Simulation summary

DFT-r2SCAN gives amorphous Zr68La32 oxide (remark: a learned potential made the glass) a static dielectric constant of 24.1.
DFT-r2SCAN predicts that a-Se0.75Te0.2Ge0.05 (remark: a learned potential made the glass) has a static dielectric constant of 13.9.
DFT-r2SCAN gives amorphous Ta50La25Nb25 oxide (remark: a learned potential made the glass) a static dielectric constant of 20.5.
DFT-r2SCAN predicts that amorphous germanium-arsenic-tellurium (20 at.% Ge, 30 at.% As and 50 at.% Te) (remark: a learned potential made the glass) has a static dielectric constant of 20.6.
DFT-r2SCAN predicts that a-Si0.48Al0.27Ca0.25O1.61 (remark: a learned potential made the glass) has a static dielectric constant of 6.69.
DFT-r2SCAN predicts that a-Se0.58Ge0.37Si0.05 (remark: a learned potential made the glass) has a static dielectric constant of 15.2.
DFT-r2SCAN predicts that amorphous Ge30S50Te20 (remark: a learned potential made the glass) has a static dielectric constant of 9.44.
DFT-r2SCAN gives amorphous Si59K30Mg11 oxide (remark: a learned potential made the glass) a static dielectric constant of 6.05.
DFT-r2SCAN gives a-Se0.55S0.4P0.05 (remark: a learned potential made the glass) a static dielectric constant of 6.93.
DFT-r2SCAN gives amorphous Ga51Si29W20 oxide (remark: a learned potential made the glass) a static dielectric constant of 6.97.
DFT-r2SCAN predicts that a-Ge0.63Pb0.37O1.63 (remark: a learned potential made the glass) has a static dielectric constant of 11.8.
DFT-r2SCAN predicts that a-Zn0.32Sn0.26In0.23W0.19O1.76 (remark: a learned potential made the glass) has a static dielectric constant of 13.8.
DFT-r2SCAN predicts that a-Se0.76Ge0.24 (remark: a learned potential made the glass) has a static dielectric constant of 7.47.
DFT-r2SCAN gives a-Se0.32S0.28Ga0.25Si0.15 (remark: a learned potential made the glass) a static dielectric constant of 8.90.
DFT-r2SCAN predicts that a-Si0.58B0.34Al0.08O1.79 (remark: a learned potential made the glass) has a static dielectric constant of 4.02.
DFT-r2SCAN gives a-Si0.93Y0.07Ox (remark: a learned potential made the glass) a static dielectric constant of 4.33.